{"formula": "rhombohedral InGa2NpI6", "sg": "R3, No. 146", "xc": "r²SCAN+U", "Np atomic magnetic moment μ(Np) [μB]": 3.86}
{"formula": "monoclinic CsSrCrO4", "sg": "P21/m, No. 11", "xc": "r²SCAN+U", "Cr atomic magnetic moment μ(Cr) [μB]": 0.76}
{"formula": "monoclinic Cr2(PO4)(P2O7)", "sg": "C2/c, No. 15", "xc": "r²SCAN+U", "Cr atomic magnetic moment μ(Cr) [μB]": 2.12}
{"formula": "rhombohedral Li4MnU3Se8", "sg": "R-3m, No. 166", "xc": "r²SCAN", "Mn atomic magnetic moment μ(Mn) [μB]": -4.48, "U atomic magnetic moment μ(U) [μB]": 2.41}
{"formula": "cubic NaEuCoH6", "sg": "F-43m, No. 216", "xc": "r²SCAN", "Eu atomic magnetic moment μ(Eu) [μB]": 6.64, "Co atomic magnetic moment μ(Co) [μB]": 0.11}
{"formula": "orthorhombic Mn2C", "sg": "Pbcn, No. 60", "xc": "r²SCAN", "Mn atomic magnetic moment μ(Mn) [μB]": 2.56, "C atomic magnetic moment μ(C) [μB]": -0.27}
{"formula": "tetragonal Gd2Ag", "sg": "I4/mmm, No. 139", "xc": "r²SCAN", "Gd atomic magnetic moment μ(Gd) [μB]": 7.44}
{"formula": "hexagonal Y6RhIn2", "sg": "P-62m, No. 189", "xc": "r²SCAN", "Rh atomic magnetic moment μ(Rh) [μB]": 0.07, "In atomic magnetic moment μ(In) [μB]": -0.09}
{"formula": "tetragonal Ce2Hf2O5S2", "sg": "I4/mmm, No. 139", "xc": "r²SCAN", "Ce atomic magnetic moment μ(Ce) [μB]": 0.96}
{"formula": "monoclinic Tl2MnU2Se6", "sg": "C2/m, No. 12", "xc": "r²SCAN+rVV10", "Mn atomic magnetic moment μ(Mn) [μB]": 4.41, "U atomic magnetic moment μ(U) [μB]": 2.07}
{"formula": "monoclinic Gd(C2O4)Cl·3H2O", "sg": "P21/c, No. 14", "xc": "r²SCAN+rVV10", "Gd atomic magnetic moment μ(Gd) [μB]": 6.90}
{"formula": "orthorhombic CoIrPt14", "sg": "Amm2, No. 38", "xc": "r²SCAN", "Co atomic magnetic moment μ(Co) [μB]": 2.39, "Ir atomic magnetic moment μ(Ir) [μB]": 0.69}
{"formula": "VO(OH)", "sg": "Pnma", "xc": "r²SCAN+U", "V atomic magnetic moment μ(V) [μB]": 1.53}
{"formula": "orthorhombic Fe5NiPt2", "sg": "Pbam, No. 55", "xc": "r²SCAN", "Ni atomic magnetic moment μ(Ni) [μB]": 0.82, "Pt atomic magnetic moment μ(Pt) [μB]": 0.38}
{"formula": "double perovskite Sr2LuIrO6", "xc": "r²SCAN", "Ir atomic magnetic moment μ(Ir) [μB]": 0.85}
{"formula": "tetragonal Y2CrZnC", "sg": "P4/mmm, No. 123", "xc": "r²SCAN", "Y atomic magnetic moment μ(Y) [μB]": -0.04, "Cr atomic magnetic moment μ(Cr) [μB]": 2.31, "Zn atomic magnetic moment μ(Zn) [μB]": -0.15, "C atomic magnetic moment μ(C) [μB]": -0.24}